Computed values

N on O's site near the interface of amorphous Al2O3 on amorphous InGaZnO4, 1.4 Å into the amorphous Al2O3 from interface 2, at a site bonded to 3 Al
functional: HISS
remark: one site in one model; the same calculation in HSE06 missed its lab check
effective correlation energy U (charge 0): 1.86 eV

a-GaZnO (Ga:Zn = 2:1), mean spectrum of 8 random O atoms, defect-free, quenched sample 1, 1 eV broadening, energy scale calibrated to ZnO's measured peak
functional: r2SCAN with half a core hole
remark: not checked against measurements; a learned potential made the glass
peak cross-section of the O K-edge absorption (the only peak): 1.13 Mb

monoclinic zirconium(IV) oxide, La replacing Zr (La_Zr), net spin 3 μB at charge +2 and 2 μB at charge +1
functional: hybrid DFT (HSE06)
remark: the same atoms are lower as another defect
mass-weighted displacement ΔQ between the charge states (+2/+1): 2.56 amu^½ Å
largest displacement of an atom between the charge states (+2/+1): 0.16 Å

conversion of the ring species cyclo[CH(SiI₂)CHCHCHCH]* to cyclo[CH(SiI)CHCHCHCH]* with release of I* onto Si/Ti-terminated Ti₅Si₃(0001)
functional: r2SCAN+rVV10//rev-vdW-DF2
remark: the same calculation in rev-vdW-DF2 missed its lab check; the surface itself rearranges; run without spin, with rev-vdW-DF2's change with spin added; the program warned about an electronic state
activation barrier from the adsorbed reactant: 0.74 eV

bare Pd(111) slab, O atom (bonded to H and C, and to Pd of the surface) of intact adsorbed EtOH, coverage 0.95 per nm²
functional: PBEsol ΔSCF on r2SCAN+rVV10 geometries
remark: not checked against measurements
core-level O 1s binding-energy shift (relative to O bonded to H and C in gaseous EtOH, after adding the adsorbate-free surface's work function): -1.16 eV

rhombohedral lanthanum aluminium oxide [R3̄c, rhombohedral], Sb replacing Al (Sb_Al), net spin 0 μB at charge +2 and 1 μB at charge +1
functional: DD-r2SCAN
remark: one charge is never the lowest (negative U); such values missed their lab check
vertical photoionization energy (electron release from charge +1): 2.37 eV
vertical emission energy if radiative (hole capture at charge +1): 3.88 eV

bare CoSi2(111), ending in a Si-Co-Si trilayer, O atom (bonded to 2 Si and Co of the surface) of reacted RuO4 (split into O3Ru (on Co and Si) and O (on Co and Si)), coverage 0.91 per nm²
functional: RPBE ΔSCF on r2SCAN+rVV10 geometries
remark: not checked against measurements; other products may be lower
core-level O 1s binding-energy shift (relative to O bonded to Ru in gaseous RuO4, after adding the adsorbate-free surface's work function): -3.47 eV

gas-phase ion-pair formation e⁻ + MoO2H(iPr-amd) → MoO2(iPr-amd)⁺ + H⁻ + e⁻, iPr-amd: N,N'-diisopropylacetamidinato
functional: ωB97M-V//ωB97X-D3(BJ)
remark: not checked against measurements
thermochemical threshold energy at 0 K: 8.80 eV

H transfer from adsorbed SiHBr₃ to the Mo/Si-terminated tetragonal MoSi₂(110) surface to give SiBr₃* and H*
functional: harmonic transition-state theory on optB88-vdW//rev-vdW-DF2
remark: the same calculation in rev-vdW-DF2 missed its lab check on barriers; it probably has a faster way to split; the saddle is mainly another motion than the bond's breaking
log10 of the forward rate constant in s⁻¹ (200 °C): 8.9
log10 of the forward rate constant in s⁻¹ (300 °C): 9.5
log10 of the forward rate constant in s⁻¹ (400 °C): 9.9
log10 of the backward rate constant in s⁻¹ (300 °C, per site at unit coverages): 8.7
log10 of the reaction probability per collision from the gas (300 °C): 0.0

Si on C's site near the interface of nitrided SiO2 on the polar faces of 4H-SiC, 5.8 Å into the 4H-SiC from interface 2, the C face, (000-1), of 4H-SiC against nitrided SiO2, at a site bonded to 4 Si, Fermi level at the VBM of 4H-SiC, against Si and graphite
functional: DFT (r2SCAN)
remark: one site in one model; not checked against measurements
formation energy (charge +2): 4.70 eV
formation energy (charge +1): 4.38 eV
formation energy (charge 0): 4.49 eV

uncovered TiN(100) substrate, one impact of a neutral 25 eV Ar atom, incident along the normal, aimed at a point 0.1 Å from the middle of the widest gap between the top atoms, on a line that passes 1.40 Å from N at the top and 1.58 Å from N at the top, slab at 0 K, depths below the host's highest atom, negative above it
functional: r2SCAN molecular dynamics
remark: one trajectory, not a mean
gain in potential energy (at 1.2 fs): -0.03 eV
gain in potential energy (at 7.1 fs): -0.03 eV
gain in potential energy (at 13 fs): 0.25 eV
gain in potential energy (at 19 fs): 1.99 eV
gain in potential energy (at 25.5 fs): 8.02 eV
gain in potential energy (at 32.4 fs): 14.59 eV

ordered In₀.₂₅Al₀.₇₅As [P4̄3m, cubic], C interstitial (Cᵢ), an ordered alloy, with the pure elements as reservoirs
functional: r2SCAN with HSE06 band edges
remark: a lower state may be missing; not checked against measurements
formation energy with Fermi level in mid gap: 4.45 eV
most stable charge with Fermi level in mid gap: 0.00 e

a-GaZnO (Ga:Zn = 5:1), O atom (bonded to 2 Ga and 1 Zn; 3.21 Å from the defect) at an O vacancy (charge 0; the missing O was bonded to 3 Ga; nearest metals Ga at 1.5 Å, Ga at 1.6 Å, Ga at 2.8 Å, Ga at 3.1 Å and Ga at 3.7 Å)
functional: LAK on r2SCAN geometries
remark: such values missed their lab check; a learned potential made the glass; the sign means little, as η is near 1
quadrupole coupling C_Q of ¹⁷O: 4.90 MHz

anatase titanium(IV) oxide, Zn replacing Ti (Zn_Ti), net spin 1 μB at charge -1 and 0 μB at charge -2
functional: hybrid DFT (HSE06)
remark: one charge is never the lowest (negative U); such values missed their lab check
effective phonon energy (charge -1, along the -1/-2 configuration coordinate): 38 meV
relaxation energy (charge -2, from the geometry of charge -1): 1.56 eV
Huang Rhys factor (charge -2, from the geometry of charge -1): 33
effective phonon energy (charge -2, along the -1/-2 configuration coordinate): 44 meV
emission width at 0 K (electron capture at charge -1): 0.62 eV

CH₂C(CH₂)NH* → CH₂C(CH₂)N* + H* step on the (001) face of Al/Cu-terminated η2-CuAl, indexed with b < c < a
functional: RPBE//rev-vdW-DF2
activation barrier from the adsorbed reactant: 1.77 eV

the aqueous cleavage of the Mo-O bond of MoO2(OH)-OMoO2OH (a cluster model of MoO3) by acid hydrolysis with H3O⁺, no further explicit waters, etchant at 1 mol/L, hydrolysis
functional: LC-ωPBE-D3(BJ)/SMD//B3LYP-D4
remark: this method missed its lab check; rough, as its top isn't a saddle; the metal has fewer neighbors than in many solids, so may react far more easily than its film; the metal may hold too few waters; with so few waters the barrier may be far off; ωB97M-V's barriers on metals are below measured ones; forms with a further bridge, which can be much lower, were left out
Gibbs energy barrier at 25 °C (largest rise from the reactants or any minimum reached first): 43.0 kJ/mol
log10 of the Eyring rate per bond in s⁻¹ (25 °C, 1 mol/L of etchant): 5.3

cubic lanthanum sesquioxide [Ia3̄, cubic], B replacing O (B_O)
functional: DD-RSH-CAM
remark: an unsure finite-size correction
emission width at 300 K (hole capture at charge +4): 0.53 eV

Br(ads) on TaSi₂(101̄2) (Si termination, Cl precoverage 3.9 nm⁻²), 1.53 nm² cell
functional: rev-vdW-DF2
net Bader charge on the adsorbate: -0.56 e
work function change on adsorption: -0.08 eV
highest harmonic wavenumber of the adsorbate: 158 cm-1

zinc-blende indium monophosphide, C replacing In (C_In), charge -1, C relaxed off the site, no free-carrier scattering
functional: HSE06 (partly with r2SCAN force constants) + T-matrix and Boltzmann transport
remark: the same calculation in r2SCAN missed its lab check on dopants that give free carriers; the defect's scattering is probably a little low; rough, as its electronic state depends on the k-points
lattice thermal conductivity at 300 K (1e17 defects/cm³): 71.2 W/(m K)
lattice thermal conductivity at 300 K (1e18 defects/cm³): 67.3 W/(m K)
lattice thermal conductivity at 300 K (1e19 defects/cm³): 47.7 W/(m K)
lattice thermal conductivity at 300 K (1e20 defects/cm³): 21.3 W/(m K)
lattice thermal conductivity at 300 K (1e21 defects/cm³): 8.85 W/(m K)

a-InGaO (In:Ga = 2:1), Ga atom (bonded to 5 O; 3.89 Å from the defect) at an O vacancy with one H 2.8 Å away (charge -1; as H on metal; the missing O was bonded to 2 In and 2 Ga; the metals nearest to the vacant site are In at 1.8 Å, Ga at 1.9 Å, In at 2.2 Å, Ga at 2.5 Å and Ga at 3.6 Å)
functional: LAK on r2SCAN geometries
remark: such values missed their lab check; a learned potential made the glass; metals trap two of the electrons, and in HSE06 such forms are almost never as stable as charge +1; includes a lasting rearrangement of the glass
quadrupole coupling C_Q of ⁷¹Ga: -16.7 MHz

oxidation of the Ge–Te bond in the GeTe cluster model GeH₂(OH)-TeGeH₃ by Br₂ in aqueous solution, 3 further explicit waters, etchant at 1 mol/L, multistep oxidation
functional: ωB97M-V/C-PCM//B3LYP-D4
remark: this method missed its lab check
Gibbs energy barrier at 25 °C (largest rise from the reactants or any minimum reached first): 35.2 kJ/mol
log10 of the Eyring rate per bond in s⁻¹ (25 °C, 1 mol/L of etchant): 6.6

gas-phase silylation reaction Mo(N(CH₃)₂)4 + Si₂H₆ → Mo(N(CH₃)₂)3(SiH₃) + SiH₃N(CH₃)₂
functional: ωB97M-V//ωB97X-D3(BJ) (ωB97X-V for some structures)
remark: not checked against measurements
activation enthalpy at 298 K (from separated reactants, triplet path): 100.2 kJ/mol

rutile tin(IV) oxide [P4₂/mnm, tetragonal], Cr replacing Sn (Cr_Sn), neutral, 2 unpaired electrons, 1e20 defects/cm³
functional: r2SCAN + T-matrix and Boltzmann transport
remark: this method missed its lab check; leaves out scattering by the defect's spin or reorientation
mean phonon-defect scattering rate from the mass change alone (1.5 THz): 0.24 ns⁻¹
mean phonon-defect scattering rate from the mass change alone (2 THz): 0.80 ns⁻¹
mean phonon-defect scattering rate from the mass change alone (3 THz): 4.9 ns⁻¹
mean phonon-defect scattering rate from the mass change alone (4 THz): 23 ns⁻¹
mean phonon-defect scattering rate from the mass change alone (6 THz): 45 ns⁻¹
mean phonon-defect scattering rate from the mass change alone (8 THz): 38 ns⁻¹

lone Cu adatom at a step of Pt(100) whose edge runs along a close-packed row
functional: transition-state theory on PBEsol with r2SCAN+rVV10's prefactor
remark: the same calculation in r2SCAN+rVV10 missed its lab check on barriers
rate per path of hopping along the step's foot (25 °C): 290 s⁻¹
rate per path of hopping along the step's foot (100 °C): 34000 s⁻¹
rate per path of hopping along the step's foot (250 °C): 7.7e+06 s⁻¹
rate per path of hopping along the step's foot (400 °C): 1.6e+08 s⁻¹

α-cristobalite SiO2(101) with 4.9 F per nm², recoil ejection of F from the surface, kick 50° from the outward normal at a random open azimuth to the F atom, which has 1 F-Si bond to the surface and is outermost, 1.63 nm² cell at 0 K, one trajectory after a recoil of 8.901 eV
functional: r2SCAN molecular dynamics
greatest force pulling the F back: 4.56 eV/Å
rise of the F at the greatest force: 0.28 Å
angle of its flight from the normal (as the F comes clear): 58 degrees
kinetic energy of its lateral motion (as the F comes clear): 0.92 eV
kinetic energy of the slab (as the F comes clear): 0.41 eV
largest displacement in the slab (as the F comes clear): 0.24 Å

α-aluminum(III) oxide [R3̄c, rhombohedral], complex of a vacancy on the O sublattice and C replacing O (V_O–C_O), net spin 1 μB at charge -1 and 0 μB at charge -2, in a metastable form at charge -1
functional: DD-r2SCAN
transition level above valence band (-1/-2): 6.06 eV
transition level below conduction band (-1/-2): 4.09 eV

GaF3(01-12) at its fivefold site, reaction Ga(N2H4)* + N2H4(g) → Ga(N2H4)2* at a top Ga atom (originally bonded to 5 F), 2.01 nm² cell
functional: HSE06-D3(BJ)//r2SCAN+rVV10
remark: not checked against measurements; a state may be metastable
reaction energy of the ligand's uptake: -1.30 eV

wurtzite ZnO with Y on 12.5% of the cation sites and compensating vacancies on 6.25% of the cation sites, stress-free, one quasi-random Zn39Y6O48 cell, uniform polarization reversal through the layered hexagonal structure
functional: r2SCAN+rVV10
remark: includes an atom's hop to another site
volume per cation site (at the transition state): 22.97 Å³
c/a ratio (at the transition state): 1.294
calculated band gap (at the transition state): 1.6 eV

cubic yttrium sesquioxide [Ia3̄, cubic], complex of Si replacing Y and F replacing O (Si_Y–F_O), charge +2, C1 symmetry, local vibrational mode: the 2nd highest of 4
functional: DFT (r2SCAN)
remark: its lab check passed, but had no case like this
harmonic wavenumber: 779 cm-1
harmonic wavenumber (³⁰Si in place of ²⁸Si at the defect's Si): 767 cm-1

H interstitial in amorphous In₂O₃, mean over sites
functional: HSE06 (relaxed in HSE06) + transition-state theory with r2SCAN prefactors
remark: a learned potential made the glass; not checked against measurements; leaves out hops that are too fast for the theory, which lowers the mean
log10 of the lowest-barrier hop's rate per second (charge +1, the proton moves to another O, at 400 °C): 9.2

bare Ta(110) slab, C atom (in C8H13Pt; bonded to H and 2 C, and to 3 Ta of the surface) of reacted Pt(MeCp)Me3 (split into C8H13Pt (on Ta) and CH3 (on Ta)), coverage 0.81 per nm²
functional: RPBE ΔSCF on r2SCAN+rVV10 geometries
remark: its lab check passed, but had no case like this; other products may be lower
core-level C 1s binding energy (from the Fermi level, calibrated to one measured line): 284.24 eV

amorphous indium gallium zinc oxide with an atomic ratio of In:Ga:Zn = 1:4:1, O atom (bonded to 3 Ga; 2.90 Å from the defect) at an O vacancy (charge 0; the missing O was bonded to 3 Ga; nearest metals Ga at 1.5 Å, Ga at 1.7 Å, Ga at 2.5 Å, Ga at 3.3 Å and Ga at 3.5 Å)
functional: DFT (r2SCAN)
remark: not checked against measurements; a learned potential made the glass; with the core hole its sign may differ
initial-state O 1s binding-energy shift (relative to its element's mean in the defect-free film): 0.14 eV
initial-state O 1s binding-energy shift (relative to the same atom without the defect): 0.06 eV